HfZrO4 [P21] (-3.6% biaxial strain in the (001) plane) was studied in GGA-PBEsol, where its distance from O to its farthest first-shell neighbor equals 2.282 Å and its strain along the (001) plane normal equals 3.813 %. Within GGA-PBE, SnGeSi2O8 [C2] (+1% uniaxial strain along [100]) is found to have a distance from O to its farthest first-shell neighbor of 1.771 Å and an avg. transverse strain εT of -0.159 %. B-Ta₂O₅ [C2/c, no. 15] ((010) in-plane biaxial strain of +2.25%) was studied in r²SCAN, where its distance from O to its farthest first-shell neighbor equals 2.163 Å and its strain along the (010) plane normal equals -1.880 %. monoclinic Cd₄SbB₃O₁₀ [Cm, no. 8] ((010) in-plane biaxial strain of -1%) was studied in GGA-PBE, where its distance from O to its farthest first-shell neighbor equals 1.997 Å and its strain along the (010) plane normal equals 0.759 %. monoclinic ordered Mg₀.₅Zn₀.₅O [Pm, no. 6] ((001) in-plane biaxial strain of -0.5%) was studied in GGA-PBE, where its distance from O to its farthest first-shell neighbor equals 2.177 Å and its strain along the (001) plane normal equals 0.285 %. orthorhombic HfO₂ [Pca2₁, no. 29] was studied in GGA-PBEsol, where its distance from O to its farthest first-shell neighbor equals 2.220 Å. Within GGA-PBE, orthorhombic Si₂P₂O [Cmc2₁, no. 36] is found to have a distance from O to its farthest first-shell neighbor of 1.684 Å. Within GGA-PBEsol, LaTa3O9 [C2/m] (+2% uniaxial strain along [010]) is found to have a distance from O to its farthest first-shell neighbor of 2.069 Å and an avg. transverse strain εT of -0.630 %.